Relaxed structures from a DFT study of Si2H6 adsorbed on Si-terminated C54-TiSi2(111) precovered with 3.9 (Cp) per nm²

They can include metastable forms and reference structures, such as a clean host or a free molecule. Learned potentials proposed many of the starting structures, and made any amorphous part.

A slab (C35H41Si66Ti32), relaxed in rev-vdW-DF2 with the first 40 atoms held:
174
Lattice="13.9682 0 0 -5.9337 13.0041 0 0 0 27.5" pbc="T T F"
Si 10.981 0.555 6
Si 1.509 2.181 6
Si 6.006 3.806 6
Si 10.502 5.432 6
Si 1.03 7.057 6
Si 5.526 8.683 6
Si -3.946 10.308 6
Si 0.551 11.934 6
Si 8.08 1.548 6.934
Si -1.392 3.174 6.934
Si 3.104 4.799 6.934
Si 7.601 6.425 6.934
Si -1.871 8.05 6.934
Si 2.625 9.676 6.934
Si 7.122 11.301 6.934
Si -2.35 12.927 6.934
Ti 13.449 0.798 7.256
Ti 3.977 2.423 7.256
Ti 8.473 4.049 7.256
Ti -0.999 5.674 7.256
Ti 3.498 7.3 7.256
Ti 7.994 8.925 7.256
Ti -1.478 10.551 7.256
Ti 3.019 12.176 7.256
Ti 6.051 0.165 8.19
Ti 10.548 1.791 8.19
Ti 1.076 3.416 8.19
Ti 5.572 5.042 8.19
Ti 10.068 6.667 8.19
Ti 0.597 8.293 8.19
Ti 5.093 9.918 8.19
Ti -4.379 11.544 8.19
Si 1.948 1.04 8.512
Si 6.445 2.666 8.512
Si 10.941 4.291 8.512
Si 1.469 5.917 8.512
Si 5.965 7.542 8.512
Si -3.506 9.168 8.512
Si 0.99 10.793 8.512
Si 5.486 12.419 8.512
Si 3.512 3.703 9.44
Si -1.48 6.972 9.446
Si 3.039 8.589 9.445
Si 8.514 0.445 9.457
Si 12.987 2.093 9.456
Si 8 5.338 9.454
Si 7.536 10.209 9.458
Si -1.93 11.839 9.46
Si 4.341 1.296 9.727
Si 8.84 2.905 9.719
Si 3.86 6.155 9.711
Si 8.363 7.802 9.75
Si 3.392 11.043 9.715
Si 7.894 12.663 9.734
Si -0.634 4.556 9.768
Si -1.107 9.432 9.758
Si 5.457 8.808 10.541
Si 0.483 12.043 10.531
Si 10.918 0.663 10.581
Si 1.428 2.284 10.585
Si 5.908 3.914 10.564
Si 10.448 5.538 10.57
Si 0.982 7.181 10.552
Si -3.974 10.437 10.592
Ti 1.843 4.766 11.126
Ti 1.375 9.659 11.133
Ti 6.838 1.539 11.162
Ti 11.333 3.142 11.177
Ti 6.336 6.4 11.165
Ti -3.122 8.024 11.188
Ti 5.881 11.277 11.188
Ti -3.597 12.915 11.152
Ti 13.364 0.845 11.901
Ti 3.825 2.523 11.886
Ti 8.334 4.071 11.882
Ti 3.428 7.371 11.891
Ti 3.009 12.258 11.88
Ti 7.926 8.953 12.015
Ti -1.537 10.654 12.002
Ti -1.074 5.714 12.061
Si 4.742 0.214 12.211
Si 9.328 1.727 12.248
Si -0.152 3.322 12.236
Si 4.319 4.978 12.208
Si 8.816 6.559 12.203
Si -0.642 8.277 12.21
Si 3.827 9.893 12.209
Si 8.41 11.482 12.243
Si 1.165 6.759 12.922
Si 0.721 11.929 12.865
Si 10.518 5.002 12.999
Si 5.572 8.369 12.956
Si 11.121 0.263 13.135
Si 6.08 3.51 13.07
Si -3.797 9.881 13.052
Si 1.632 1.93 13.173
H 3.566 7.282 13.897
C 2.516 7.111 14.33
H -1.52 6.709 14.467
H -2.217 11.899 14.47
H 7.455 10.018 14.596
C -1.758 5.675 14.709
C 7.186 8.97 14.724
C -2.161 10.835 14.69
H 9.11 7.89 14.846
H 0.044 1.591 14.947
H 2.813 4.915 14.87
C 8.032 7.879 14.948
H 2.046 9.259 14.887
H 0.012 10.456 14.878
H -4.531 12.32 14.906
H 0.213 4.736 14.999
C 10.845 5.195 14.999
C 5.808 8.509 14.968
C -1.011 10.104 14.987
C 10.901 0.144 15.118
C 1.133 1.539 15.086
C 6.064 3.347 15.061
C -0.868 4.665 15.076
C -3.334 10.001 15.054
H 2.806 12.425 15.065
H 4.321 1.899 15.165
C 2.537 5.913 15.211
C 2.13 8.225 15.222
H 10.733 1.222 15.286
C 5.379 2.077 15.345
H 5.547 4.28 15.332
H 10.05 5.877 15.314
H 5.013 9.187 15.286
C 7.249 6.768 15.377
C 5.92 7.146 15.427
C 3.816 12.275 15.447
C 1.655 0.214 15.459
C 7.443 3.142 15.539
H 8.232 3.887 15.483
H -4.223 10.447 15.514
C -1.61 3.586 15.646
C 11.016 3.904 15.625
H 7.636 5.782 15.613
C -1.393 8.867 15.594
H 5.072 6.527 15.721
C -2.765 8.807 15.656
C 6.291 1.189 15.86
C 6.095 12.569 15.883
H 7.105 12.971 15.912
C 7.567 1.853 15.986
H 10.206 3.289 16.012
H -0.695 8.114 15.956
H 6.087 0.156 16.142
C 1.689 2.453 16.109
H -1.188 2.675 16.062
H -3.337 8.004 16.116
H 1.478 3.516 16.175
C 4.24 11.28 16.282
H 8.474 1.388 16.37
C 2.478 0.344 16.543
C 2.169 6.3 16.472
C 1.923 7.725 16.478
C 5.652 11.467 16.556
H 3.624 10.476 16.686
C 2.489 1.734 16.951
H -2.892 12.549 17.025
H 6.256 10.823 17.196
H 2.07 5.645 17.338
H 1.61 8.299 17.351
H 8.797 5.128 17.746
H 3.066 2.135 17.784
H 5.318 3.546 17.811
H 5.35 5.886 18.462
Si 5.834 4.516 18.82
Si 8.176 4.493 18.947
H 8.69 3.096 19.063
H 8.62 5.264 20.148
H 5.263 4.156 20.154

A slab (C35H41Si66Ti32), relaxed in rev-vdW-DF2 with the first 40 atoms held:
174
Lattice="13.9682 0 0 -5.9337 13.0041 0 0 0 27.5" pbc="T T F"
Si 10.981 0.555 6
Si 1.509 2.181 6
Si 6.006 3.806 6
Si 10.502 5.432 6
Si 1.03 7.057 6
Si 5.526 8.683 6
Si -3.946 10.308 6
Si 0.551 11.934 6
Si 8.08 1.548 6.934
Si -1.392 3.174 6.934
Si 3.104 4.799 6.934
Si 7.601 6.425 6.934
Si -1.871 8.05 6.934
Si 2.625 9.676 6.934
Si 7.122 11.301 6.934
Si -2.35 12.927 6.934
Ti 13.449 0.798 7.256
Ti 3.977 2.423 7.256
Ti 8.473 4.049 7.256
Ti -0.999 5.674 7.256
Ti 3.498 7.3 7.256
Ti 7.994 8.925 7.256
Ti -1.478 10.551 7.256
Ti 3.019 12.176 7.256
Ti 6.051 0.165 8.19
Ti 10.548 1.791 8.19
Ti 1.076 3.416 8.19
Ti 5.572 5.042 8.19
Ti 10.068 6.667 8.19
Ti 0.597 8.293 8.19
Ti 5.093 9.918 8.19
Ti -4.379 11.544 8.19
Si 1.948 1.04 8.512
Si 6.445 2.666 8.512
Si 10.941 4.291 8.512
Si 1.469 5.917 8.512
Si 5.965 7.542 8.512
Si -3.506 9.168 8.512
Si 0.99 10.793 8.512
Si 5.486 12.419 8.512
Si -1.458 6.95 9.445
Si 7.512 10.22 9.446
Si -1.936 11.835 9.444
Si 8.494 0.455 9.456
Si 12.993 2.086 9.456
Si 3.543 3.692 9.453
Si 8.014 5.343 9.459
Si 3.024 8.582 9.451
Si 4.35 1.287 9.715
Si 8.851 2.908 9.734
Si -0.628 4.548 9.73
Si 3.859 6.159 9.722
Si -1.112 9.397 9.716
Si 3.384 11.052 9.74
Si 8.361 7.805 9.77
Si 7.881 12.68 9.752
Si 1.44 2.285 10.528
Si 0.475 12.069 10.532
Si 10.947 0.682 10.591
Si 5.938 3.916 10.579
Si 10.422 5.536 10.585
Si 0.935 7.159 10.613
Si 5.473 8.783 10.57
Si -3.99 10.423 10.55
Ti 11.331 3.159 11.15
Ti 1.862 4.769 11.128
Ti -3.121 8.016 11.14
Ti 1.348 9.67 11.12
Ti -3.603 12.903 11.127
Ti 6.838 1.528 11.188
Ti 6.353 6.392 11.182
Ti 5.866 11.269 11.178
Ti 3.964 2.502 11.878
Ti 8.395 4.095 11.897
Ti -1.147 5.766 11.898
Ti 3.318 7.319 11.897
Ti -1.535 10.609 11.89
Ti 13.387 0.891 11.997
Ti 2.957 12.206 12.012
Ti 7.91 8.963 12.062
Si 4.782 0.138 12.211
Si 9.369 1.731 12.248
Si -0.22 3.455 12.203
Si 4.342 4.984 12.248
Si 8.834 6.574 12.238
Si 3.827 9.806 12.175
Si 8.346 11.521 12.203
Si -0.602 8.21 12.26
Si 1.683 2.117 12.856
Si -3.811 10.022 12.92
Si 0.603 11.622 12.939
Si 11.134 0.118 13.042
Si 5.514 8.246 12.993
Si 6.136 3.518 13.121
Si 10.614 5.186 13.176
Si 1.128 6.685 13.198
H -1.4 10.524 13.896
C -2.457 10.394 14.322
H 12.799 2.09 14.408
H 7.497 9.951 14.471
H 8.473 0.235 14.597
C 12.816 1.03 14.655
C 7.23 8.922 14.704
C 2.263 12.19 14.687
H 2.034 4.071 14.798
H -0.315 5.383 14.782
H 4.18 11.097 14.759
H 1.006 0.59 14.874
H 10.655 2.624 14.886
H -2.245 8.195 14.874
C 3.103 11.084 14.865
C 0.886 11.732 14.944
H -2.851 12.561 14.862
C 11.613 0.246 15.036
C -0.029 0.275 14.988
C 0.659 5.861 14.971
H 9.174 7.928 14.994
C 5.854 8.474 14.98
C 6.037 3.439 15.112
H 9.106 4.785 15.073
C 10.202 4.809 15.124
C 8.091 7.886 15.066
C -2.492 9.202 15.209
C -2.817 11.526 15.2
H 3.791 3.119 15.279
H 6.078 4.525 15.299
C 1.788 4.988 15.33
H 5.067 9.166 15.287
C 2.319 9.962 15.269
H 0.097 12.403 15.293
C 10.896 3.547 15.403
H 2.686 8.951 15.439
C 0.997 10.356 15.357
H 10.742 0.734 15.488
C 4.787 2.777 15.546
C 7.317 6.817 15.612
C 5.98 7.168 15.583
H 0.148 9.733 15.629
C 7.58 12.077 15.633
C 7.114 2.643 15.744
H 8.178 2.857 15.66
C 6.205 12.06 15.683
H 5.135 6.569 15.922
C 10.823 5.785 16.037
H 7.719 5.889 16.011
C 0.691 6.945 15.968
H -0.056 7.731 16.036
H 8.25 11.318 16.031
H 10.503 6.815 16.157
H 5.602 11.298 16.17
C 5.104 1.692 16.314
C 11.894 3.779 16.315
C 6.545 1.615 16.443
C 2.467 5.555 16.377
C -2.871 9.607 16.461
C -3.063 11.041 16.456
H -1.347 3.052 16.677
C -2.131 5.165 16.716
H 4.397 0.995 16.765
H 3.364 5.153 16.848
C 1.786 6.767 16.773
H 7.081 0.85 17.003
H 9.513 1.064 17.343
H -3.013 8.962 17.327
H -3.367 11.632 17.32
H -1.456 5.633 17.432
H 2.096 7.424 17.586
H 8.837 4.611 17.719
Si 9.8 1.695 18.668
H 11.278 1.861 18.796
Si 8.678 3.741 18.918
H 7.225 3.505 19.164
H 9.343 0.741 19.726
H 9.246 4.461 20.1

A slab (C35H41Si66Ti32), relaxed in rev-vdW-DF2 with the first 40 atoms held:
174
Lattice="13.9682 0 0 -5.9337 13.0041 0 0 0 27.5" pbc="T T F"
Si 10.981 0.555 6
Si 1.509 2.181 6
Si 6.006 3.806 6
Si 10.502 5.432 6
Si 1.03 7.057 6
Si 5.526 8.683 6
Si -3.946 10.308 6
Si 0.551 11.934 6
Si 8.08 1.548 6.934
Si -1.392 3.174 6.934
Si 3.104 4.799 6.934
Si 7.601 6.425 6.934
Si -1.871 8.05 6.934
Si 2.625 9.676 6.934
Si 7.122 11.301 6.934
Si -2.35 12.927 6.934
Ti 13.449 0.798 7.256
Ti 3.977 2.423 7.256
Ti 8.473 4.049 7.256
Ti -0.999 5.674 7.256
Ti 3.498 7.3 7.256
Ti 7.994 8.925 7.256
Ti -1.478 10.551 7.256
Ti 3.019 12.176 7.256
Ti 6.051 0.165 8.19
Ti 10.548 1.791 8.19
Ti 1.076 3.416 8.19
Ti 5.572 5.042 8.19
Ti 10.068 6.667 8.19
Ti 0.597 8.293 8.19
Ti 5.093 9.918 8.19
Ti -4.379 11.544 8.19
Si 1.948 1.04 8.512
Si 6.445 2.666 8.512
Si 10.941 4.291 8.512
Si 1.469 5.917 8.512
Si 5.965 7.542 8.512
Si -3.506 9.168 8.512
Si 0.99 10.793 8.512
Si 5.486 12.419 8.512
Si 8.006 5.34 9.44
Si 3.02 8.599 9.444
Si 7.547 10.215 9.448
Si -1.944 11.832 9.441
Si 8.499 0.451 9.469
Si 12.991 2.099 9.513
Si 3.525 3.715 9.454
Si -1.469 6.966 9.455
Si 4.353 1.277 9.719
Si 8.819 2.927 9.738
Si -0.607 4.538 9.743
Si 3.858 6.181 9.749
Si 8.365 7.794 9.721
Si -1.114 9.414 9.719
Si 7.887 12.671 9.739
Si 3.385 11.063 9.753
Si 10.956 0.733 10.496
Si 0.953 7.179 10.546
Si 5.495 8.821 10.533
Si 1.453 2.304 10.572
Si 5.936 3.911 10.581
Si 10.434 5.51 10.573
Si -4.03 10.423 10.581
Si 0.48 12.044 10.59
Ti 6.798 1.527 11.144
Ti 6.321 6.402 11.101
Ti 5.861 11.3 11.114
Ti 1.885 4.804 11.16
Ti -3.139 8.014 11.181
Ti 1.375 9.651 11.19
Ti -3.575 12.909 11.168
Ti 11.358 3.19 11.531
Ti 3.952 2.484 11.864
Ti 8.335 4.151 11.91
Ti -1.077 5.748 11.871
Ti 7.962 9.022 11.915
Ti -1.603 10.606 11.877
Ti 13.433 0.898 11.988
Ti 3.455 7.348 12.03
Ti 2.868 12.215 12.011
Si 4.824 0.093 12.245
Si 9.165 1.788 12.21
Si 4.357 4.951 12.222
Si 8.729 6.628 12.166
Si -0.698 8.246 12.232
Si 3.86 9.893 12.184
Si 8.361 11.514 12.234
Si -0.022 3.443 12.305
Si 11.033 0.289 12.795
Si 5.676 8.392 12.881
Si 1.088 6.748 12.959
Si 0.575 11.476 13.046
Si 1.676 1.819 13.08
Si 10.562 5.317 13.053
Si -3.829 9.959 13.1
Si 6.143 3.556 13.2
H 11.221 3.264 13.45
H -0.399 0.995 13.853
Si 12.344 2.178 13.978
H 8.022 8.971 13.955
C 6.944 8.832 14.313
H -0.681 3.316 14.412
H 3.288 8.247 14.374
H 8.189 0.442 14.47
C 2.912 7.267 14.664
C 2.201 12.382 14.688
H 10.287 6.896 14.799
H 6.449 10.996 14.767
H 5.561 1.048 14.946
C 10.686 5.872 14.93
H 7.158 6.656 14.921
C 1.494 6.98 14.936
H -1.364 10.616 14.921
H 4.314 11.757 14.923
H -2.5 12.926 14.924
C 2.175 1.817 15.009
H 2.984 2.565 14.97
C 3.257 11.53 15.014
C 0.943 11.68 15.03
H 4.624 3.542 15.086
H 4.739 6.104 15.053
C 3.659 6.184 15.119
C 6.451 9.965 15.118
C -3.585 10.137 15.066
H -3.997 11.161 15.121
C 5.689 3.287 15.151
H -1.102 6.434 15.158
C 6.824 7.653 15.206
H 0.793 7.78 15.194
C 2.646 0.474 15.431
C -2.144 10.033 15.405
H 0.084 12.219 15.437
C 5.991 1.884 15.488
C -1.937 5.853 15.543
H 8.807 4.804 15.643
C 1.484 5.716 15.635
C 2.729 10.348 15.619
C 1.355 10.434 15.642
C 2.778 5.244 15.73
C 9.86 5.019 15.806
Si 11.387 1.346 15.981
H 9.9 1.466 16.043
C 1.127 2.159 16.006
H 0.59 3.1 16.033
H 0.59 5.223 16.003
C 9.725 9.199 15.999
H 3.33 9.531 16.011
H 8.653 9.075 16.108
H 0.667 9.706 16.06
H 5.837 12.906 16.106
C 6.443 4.073 16.15
H 3.074 4.321 16.224
H 6.408 5.154 16.248
C 6.043 9.488 16.335
C 6.265 8.062 16.389
C -1.988 9.091 16.384
C 1.934 0.078 16.526
C 6.884 1.854 16.522
C -1.975 5.062 16.654
C 10.647 4.545 16.816
C -3.291 8.588 16.763
H -1.053 8.765 16.838
C 0.993 1.12 16.879
C 7.151 3.213 16.94
H 7.322 0.963 16.971
H 5.618 10.086 17.141
H -3.877 12.145 17.069
H 11.975 2.049 17.161
H 6.022 7.424 17.238
H -1.147 4.845 17.331
H -3.472 7.841 17.535
H 10.326 3.889 17.624
H 0.3 1.076 17.718
H 7.814 3.497 17.757

A slab (C35H41Si66Ti32), relaxed in rev-vdW-DF2 with the first 40 atoms held:
174
Lattice="13.9682 0 0 -5.9337 13.0041 0 0 0 27.5" pbc="T T F"
Si 10.981 0.555 6
Si 1.509 2.181 6
Si 6.006 3.806 6
Si 10.502 5.432 6
Si 1.03 7.057 6
Si 5.526 8.683 6
Si -3.946 10.308 6
Si 0.551 11.934 6
Si 8.08 1.548 6.934
Si -1.392 3.174 6.934
Si 3.104 4.799 6.934
Si 7.601 6.425 6.934
Si -1.871 8.05 6.934
Si 2.625 9.676 6.934
Si 7.122 11.301 6.934
Si -2.35 12.927 6.934
Ti 13.449 0.798 7.256
Ti 3.977 2.423 7.256
Ti 8.473 4.049 7.256
Ti -0.999 5.674 7.256
Ti 3.498 7.3 7.256
Ti 7.994 8.925 7.256
Ti -1.478 10.551 7.256
Ti 3.019 12.176 7.256
Ti 6.051 0.165 8.19
Ti 10.548 1.791 8.19
Ti 1.076 3.416 8.19
Ti 5.572 5.042 8.19
Ti 10.068 6.667 8.19
Ti 0.597 8.293 8.19
Ti 5.093 9.918 8.19
Ti -4.379 11.544 8.19
Si 1.948 1.04 8.512
Si 6.445 2.666 8.512
Si 10.941 4.291 8.512
Si 1.469 5.917 8.512
Si 5.965 7.542 8.512
Si -3.506 9.168 8.512
Si 0.99 10.793 8.512
Si 5.486 12.419 8.512
Si -1.457 6.95 9.447
Si 7.512 10.221 9.448
Si -1.935 11.834 9.444
Si 8.494 0.459 9.456
Si 12.993 2.086 9.457
Si 3.544 3.693 9.452
Si 8.011 5.344 9.46
Si 3.023 8.585 9.452
Si 4.349 1.288 9.713
Si 8.851 2.912 9.736
Si -0.628 4.546 9.729
Si 3.857 6.159 9.721
Si -1.112 9.397 9.719
Si 3.384 11.056 9.74
Si 8.361 7.807 9.767
Si 7.881 12.68 9.754
Si 1.439 2.286 10.526
Si 0.475 12.071 10.531
Si 10.947 0.682 10.591
Si 5.938 3.918 10.584
Si 10.424 5.534 10.583
Si 0.936 7.163 10.615
Si 5.464 8.787 10.556
Si -3.99 10.423 10.551
Ti 1.861 4.77 11.124
Ti -3.117 8.014 11.146
Ti 1.347 9.675 11.122
Ti -3.604 12.904 11.126
Ti 6.837 1.529 11.189
Ti 11.333 3.161 11.154
Ti 6.347 6.399 11.182
Ti 5.868 11.268 11.188
Ti 3.962 2.506 11.876
Ti 8.389 4.096 11.904
Ti -1.14 5.769 11.892
Ti 3.326 7.326 11.896
Ti -1.531 10.612 11.892
Ti 13.383 0.891 11.998
Ti 2.952 12.216 12.009
Ti 7.92 8.967 12.054
Si 4.778 0.142 12.206
Si 9.367 1.737 12.246
Si -0.22 3.459 12.209
Si 4.34 4.986 12.246
Si 8.832 6.574 12.228
Si 3.811 9.819 12.176
Si 8.347 11.524 12.21
Si -0.593 8.21 12.273
Si 1.68 2.115 12.852
Si -3.806 10.023 12.921
Si 0.602 11.64 12.942
Si 11.128 0.131 13.045
Si 5.524 8.306 12.976
Si 6.132 3.525 13.137
Si 10.623 5.202 13.172
Si 1.143 6.672 13.202
H -1.407 10.566 13.905
C -2.463 10.421 14.323
H 12.764 2.112 14.409
H 7.601 9.917 14.538
H 8.476 0.256 14.594
C 12.782 1.051 14.651
C 7.276 8.896 14.723
C 2.262 12.212 14.687
H 2.105 4.049 14.774
H -0.232 5.391 14.848
H 4.174 11.108 14.755
H -2.901 12.584 14.849
H 0.972 0.61 14.865
H 10.575 2.666 14.927
H -2.22 8.231 14.883
C 3.097 11.101 14.864
C 0.884 11.763 14.948
C -0.062 0.295 14.981
C 11.58 0.271 15.046
C 0.754 5.858 14.997
C 8.074 7.791 15.025
H 9.159 7.775 14.964
C 5.878 8.514 14.97
C 5.945 3.426 15.126
H 9.159 4.916 15.103
C 10.254 4.88 15.133
H 3.778 2.729 15.209
C -2.497 9.232 15.212
C -2.856 11.55 15.192
H 5.779 4.503 15.295
C 1.88 4.963 15.319
H 5.121 9.234 15.287
C 2.309 9.986 15.273
H 0.102 12.443 15.294
C 10.873 3.58 15.429
H 2.672 8.973 15.443
C 0.988 10.386 15.364
H 10.706 0.763 15.486
C 4.807 2.566 15.522
C 7.234 6.738 15.498
C 5.92 7.171 15.496
H 0.136 9.768 15.638
C 7.549 12.102 15.636
C 6.174 12.089 15.697
C 7.109 2.841 15.831
H 8.125 3.229 15.795
H 7.57 5.756 15.819
H 5.038 6.603 15.791
C 10.928 5.827 16.041
C 0.831 6.931 16.005
H 8.219 11.345 16.04
H 10.666 6.875 16.147
H 0.103 7.733 16.1
H 5.574 11.333 16.197
C 5.269 1.568 16.334
C 11.872 3.762 16.349
C 2.589 5.503 16.359
C -3.123 11.064 16.443
C 6.696 1.742 16.526
C -2.909 9.633 16.455
H 12.546 2.996 16.732
C -2.072 5.156 16.736
H 4.667 0.775 16.779
H 3.485 5.074 16.81
C 1.939 6.724 16.784
H 7.329 1.091 17.13
H -3.058 8.989 17.321
H -3.456 11.65 17.299
H -1.38 5.59 17.456
H 6.909 9.343 17.472
H 2.278 7.365 17.598
H 8.747 6.101 18.168
H 6.365 5.924 18.643
Si 7.41 8.94 18.819
Si 7.636 6.613 19.024
H 8.729 9.61 19.043
H 6.454 9.452 19.847
H 7.945 6.282 20.449
